compound  case  theory  remark  bond length Cl-S [Å]  bond length Cl-Hf (to the surface) [Å]  height above the adsorbate-free surface's top heavy atom [Å]
surface-hydroxylated m-HfO2(-111) (2.3 OH_t and 2.3 OH_br per nm²)  Cl atom (bonded to S, and to Hf of the surface) of intact adsorbed SOCl2, surface coverage 0.76 nm⁻²  r2SCAN+rVV10  partly dissociated, with a bond stretched by over 18%; at best metastable, as a reacted form is lower  2.33  2.68  0.8